Calculated properties

1. Ir(C<sub>2</sub>H<sub>4</sub>)<sub>2</sub>(2,4-pentanedionate) adsorbed on Ir(111) with a precoverage of 7.4 Si per nm², 1.61 nm² cell, acac: acetylacetonate: rev-vdW-DF2 longest C-O bond length in the adsorbate 1.49 Å
2. Rh(acac)(cod) adsorbed on Rh(211) precovered with 11.2 B per nm², 1.78 nm² cell, acac: acetylacetonate, cod: 1,5-cyclooctadiene: rev-vdW-DF2 (remark: the surface itself rearranges) longest C-O bond length in the adsorbate 1.49 Å, longest Rh-C bond length in the adsorbate 2.13 Å